Crystal & Space group & System & Method & Remark & Fermi-contact hyperfine coupling a for silicon-29 [MHz] & ²⁹Si anisotropic HFCC A$_{aniso}$ (A∥ = A$_{iso}$ + 2A_aniso) [MHz] \\
\hline
diamond cubic Si & Fd-3m & vacancy of Si next to a vacancy of Si, charge +1, spin 1/2, about C2h symmetry, nucleus: Si with 3 Si at 2.33 to 2.34 Å, with the most spin, mean of 2 alike & r2SCAN on HSE06 geometries & the ground state is unsure; not the lowest state that a search found; the isotropic part lacks core polarization & -220 & -37.6 \\